Simulation summary

NaLa(SeO3)2 (P21/c) | r²SCAN | elastic constant (C44): 27.6 GPa | elastic constant (C55): 33.2 GPa | elastic constant (C66): 21.9 GPa | elastic constant (C15): -7.0 GPa | elastic constant (C25): -3.0 GPa | elastic constant (C35): -5.2 GPa
monoclinic Ba(BrO3)2·H2O (C2/c) | r²SCAN | elastic constant (C44): 18.8 GPa | elastic constant (C55): 14.7 GPa | elastic constant (C66): 5.8 GPa | elastic constant (C15): 2.7 GPa | elastic constant (C25): -3.8 GPa | elastic constant (C35): 2.6 GPa
Ni3In (P63/mmc) | r²SCAN | elastic constant (C11): 245 GPa | elastic constant (C12): 134 GPa | elastic constant (C13): 109 GPa | elastic constant (C33): 312 GPa | elastic constant (C44): 61.7 GPa
tetragonal AuNbNiTi (P4mm) | r²SCAN | elastic constant (C11): 248 GPa | elastic constant (C12): 154 GPa | elastic constant (C13): 139 GPa | elastic constant (C33): 257 GPa | elastic constant (C44): 95.0 GPa | elastic constant (C66): 92.3 GPa
triclinic Gd2Ge2O7 (P1) | r²SCAN | elastic constant (C11): 226 GPa | elastic constant (C12): 84.4 GPa | elastic constant (C13): 78.1 GPa | elastic constant (C22): 178 GPa | elastic constant (C23): 107 GPa | elastic constant (C33): 203 GPa
orthorhombic Co6Ga5Zn (Cmmm) | r²SCAN | elastic constant (C44): 126 GPa | elastic constant (C55): 127 GPa | elastic constant (C66): 77.8 GPa
tetragonal Ga4MgPt3Y2 (P-4m2) | r²SCAN | elastic constant (C11): 129 GPa | elastic constant (C12): 105 GPa | elastic constant (C13): 108 GPa | elastic constant (C33): 168 GPa | elastic constant (C44): 46.5 GPa | elastic constant (C66): 36.3 GPa
hexagonal Al3CoTi2 (P6_3/mmc) | r²SCAN | elastic constant (C11): 263 GPa | elastic constant (C12): 63.2 GPa | elastic constant (C13): 73.4 GPa | elastic constant (C33): 270 GPa | elastic constant (C44): 103 GPa
monoclinic Ba5In (C2/m) | r²SCAN | elastic constant (C44): 8.3 GPa | elastic constant (C55): 6.4 GPa | elastic constant (C66): 8.7 GPa | elastic constant (C15): -1.0 GPa | elastic constant (C25): -1.5 GPa | elastic constant (C35): 2.0 GPa
tetragonal In5Sc4 (I4/mmm) | r²SCAN | elastic constant (C11): 99.0 GPa | elastic constant (C12): 45.2 GPa | elastic constant (C13): 52.5 GPa | elastic constant (C33): 106 GPa | elastic constant (C44): 56.5 GPa | elastic constant (C66): 19.6 GPa
triclinic ordered In0.8Ga0.2 (P-1) | r²SCAN | elastic constant (C44): 9.6 GPa | elastic constant (C55): 7.7 GPa | elastic constant (C66): 9.2 GPa | elastic constant (C14): -0.4 GPa | elastic constant (C15): 3.5 GPa | elastic constant (C16): 3.7 GPa
triclinic C18H32MnN2O8P2 (P-1) | r2SCAN+rVV10 | elastic constant (C24): -1.6 GPa | elastic constant (C25): 2.2 GPa | elastic constant (C26): -7.0 GPa | elastic constant (C34): 3.5 GPa | elastic constant (C35): -22.4 GPa | elastic constant (C36): -4.2 GPa
Mo2SeS3 (P3m1) | r2SCAN+rVV10 | elastic constant (C11): 220 GPa | elastic constant (C12): 56.2 GPa | elastic constant (C13): 10.8 GPa | elastic constant (C33): 49.8 GPa | elastic constant (C44): 15.6 GPa | elastic constant (C14): 0.0 GPa
hexagonal Bi2Sc6W (P-62m) | r²SCAN | elastic constant (C11): 127 GPa | elastic constant (C12): 46.6 GPa | elastic constant (C13): 44.9 GPa | elastic constant (C33): 108 GPa | elastic constant (C44): 53.9 GPa
monoclinic Br2Ca2HgO2 (C2/m) | r²SCAN | elastic constant (C11): 98.7 GPa | elastic constant (C12): 41.6 GPa | elastic constant (C13): 34.0 GPa | elastic constant (C22): 84.7 GPa | elastic constant (C23): 23.5 GPa | elastic constant (C33): 66.4 GPa
triclinic CrNb2Se6 (P-1) | r2SCAN+rVV10 | elastic constant (C45): 0.3 GPa | elastic constant (C46): 0.4 GPa | elastic constant (C56): 15.3 GPa
monoclinic CoLa3Si3 (C2/m) | r²SCAN | elastic constant (C44): 51.7 GPa | elastic constant (C55): 32.4 GPa | elastic constant (C66): 37.9 GPa | elastic constant (C15): -8.2 GPa | elastic constant (C25): 4.9 GPa | elastic constant (C35): 0.9 GPa
triclinic Ag2GeS3SeSr (P1) | r²SCAN | elastic constant (C44): 19.5 GPa | elastic constant (C55): 18.2 GPa | elastic constant (C66): 16.6 GPa | elastic constant (C14): -6.0 GPa | elastic constant (C15): 6.9 GPa | elastic constant (C16): -5.4 GPa
orthorhombic TaW (Cmmm) | r²SCAN | elastic constant (C11): 366 GPa | elastic constant (C12): 192 GPa | elastic constant (C13): 211 GPa | elastic constant (C22): 350 GPa | elastic constant (C23): 206 GPa | elastic constant (C33): 377 GPa
rhombohedral NiO7P2 (R-3) | r2SCAN+U | elastic constant (C11): 160 GPa | elastic constant (C12): 12.6 GPa | elastic constant (C13): 59.7 GPa | elastic constant (C33): 299 GPa | elastic constant (C44): 55.1 GPa | elastic constant (C14): -15.9 GPa
tolbachite (Cl2Cu) | r2SCAN+rVV10 | elastic constant (C44): 5.9 GPa | elastic constant (C55): 7.1 GPa | elastic constant (C66): 12.9 GPa | elastic constant (C15): 1.9 GPa | elastic constant (C25): -1.3 GPa | elastic constant (C35): 0.8 GPa
ZrCu4In (F-43m) | r²SCAN | elastic constant (C11): 168 GPa | elastic constant (C12): 126 GPa | elastic constant (C44): 70.1 GPa
La2MgHfO6 (P21/c) | r²SCAN | elastic constant (C46): 5.4 GPa
V3AsO9 (Cc) | r²SCAN | elastic constant (C44): 5.0 GPa | elastic constant (C55): 9.9 GPa | elastic constant (C66): 9.9 GPa | elastic constant (C15): 0.8 GPa | elastic constant (C25): 3.7 GPa | elastic constant (C35): -0.8 GPa